Calculated properties

Within HSE06 hybrid DFT, monoclinic Ca2BN (space group #14) (temperature: 300) is found to have a fraction of the scattering of heat-carrying phonons arising from four-phonon (4ph) processes in an HSE06 Boltzmann transport calculation at 300 K of 4.0 % and a phonon MFP at 50% of cumulative κ_L at 300 K from the HSE06 Boltzmann transport equation of 22.5 nm.
Within r2SCAN meta-GGA, TiW8 (space group I4/mmm) is found to have a bulk modulus B of 293 GPa.
Hf8GeSi7 (space group P-1) was studied in r2SCAN meta-GGA, where its bulk modulus B equals 157 GPa.
Within r2SCAN meta-GGA, monoclinic Sc3SbSe2 (space group #15) is found to have a width of the photon-energy range with indefinite permittivity of 0.00 eV, a C* (CIE L*C*h) of 4, a CIE 1976 lightness (L*) of 61, a red–green coordinate a* of -2, a yellowness (b*) of -4 and a lowest principal plasma energy of 3.30 eV.
tetragonal AgInGeSe4 (space group #82) was studied in G0W0@r2SCAN (with r2SCAN's spin-orbit coupling added), where its computed spin-orbit-corrected G0W0 minimum direct gap equals 1.99 eV and its lowest direct bandgap relative to the fundamental bandgap (one-shot GW with spin-orbit interaction) equals 0.00 eV.
the (10-11) rhombohedral Zn3ScGaO6 surface (space group #160) was studied in r2SCAN meta-GGA, where its specific surface energy equals 1.18 J m⁻².
tetragonal Co2Pt3 (space group #139) was studied in r2SCAN meta-GGA, where its modulus of rigidity equals 99 GPa and its Young's modulus equals 260 GPa.
the (10-12) hexagonal ScCrC2 surface (space group #194) was studied in r2SCAN meta-GGA, where its specific surface energy equals 2.07 J m⁻².